Calculated properties

When zirconium monotelluride (space group P6_3/mmc, no. 194) (with the lattice vectors of TiTe) is calculated with OFR2, the DOS near E_F (about ±0.2 eV) is 0.444 states/eV per atom and the mean Fermi velocity ⟨v_F⟩ is 3.328 10⁵ m/s. We ran DFT (r2SCAN) on Ti4AlC2Se (space group P-6m2) and found that its DOS near E_F (about ±0.2 eV) is 0.246 states/eV per atom. When Si2C3 (space group Imma, no. 74) (+0.8% (010) biaxial strain) is calculated with r2SCAN+D3(BJ) (remark: doubtful: the k-mesh, or the interpolation on it, may be too coarse), the DOS near E_F (about ±0.2 eV) is 0.201 states/eV per atom. We ran DFT (r2SCAN) on RhNi3Cu4 (space group I4/mmm) (at 20 GPa) and found that its DOS near E_F (about ±0.2 eV) is 1.103 states/eV per atom, its spin polarization near the Fermi level is -65.82 % and its largest local magnetic moment (spin contribution) is 0.593 μ_B.